DFT results

Boltzmann equation in PET-MAD, on a structure that the potential relaxed and DFT didn't run on ZnS in #216, temperature: 300 finished: orientationally averaged κ_ph at T = 300 K from the BTE with MLIP force constants = 43.98 W/mK, phonon thermal conductivity in the direction of highest conductivity at 300 K from Boltzmann transport calculations with an ML potential = 43.98 W/mK, phonon thermal conductivity κ_ph in the direction where it is lowest, from the Boltzmann equation with an ML potential at 300 K = 43.98 W/mK, lattice thermal conductivity anisotropy ratio κ_max/κ_min at 300 K (BTE, machine-learned potential) = 1.00, isotropic average of κ_l at 300 K in the absence of isotopic disorder (MLFF-based Boltzmann transport calculation) = 50.24 W/mK, average fractional linewidth Γ/ω at T = 300 K from the phonon BTE with an ML potential = 1.86 %; vs measured: thermal conductivity = 26.6 W/(m K) (cubic, single crystal, 298 K)